Simulation summary

* Pd5YSi in P4/mmm, Pd-site Ni (12-fold site), site fraction 1/20: r2SCAN+rVV10 substitution energy 1.24 eV
* InBiAg2S4 in Pmn21, In-site Hg, site fraction 1/4: AM05 (remark: doubtful) net spin magnetic moment per cell 0.002 μ_B, max. atomic spin moment ms 0.000 μ_B